Simulation summary

| crystal | space group | system | theory | remark | ²⁷Al Fermi contact coupling A_iso [MHz] | b(²⁷Al) = (A∥ − A_iso)/2 [MHz] |
|---|---|---|---|---|---|---|
| wurtzite aluminum nitride | P63mc, #186 | (Be_Al–V_Al) defect complex, charge -1, spin 3/2, about Cs symmetry, nucleus: Al with 4 N at 1.85 to 1.90 Å, 3.79 Å from the atom with the most spin, mean of 2 alike | PBEsol on HSE06 geometries | a state with opposed spins is lower; the ground state is unsure; the isotropic part lacks core polarization | -6.27 | 0.42 |
| α-aluminum oxide | R-3c, #167 | point defect Cr_Al, charge +1, spin 1, about C1 symmetry, nucleus: Al with 6 O at 1.83 to 2.01 Å, 2.83 Å from the atom with the most spin, mean of 2 alike | DD-PBE0 on HSE06 geometries | the isotropic part lacks core polarization | 4.22 | 0.99 |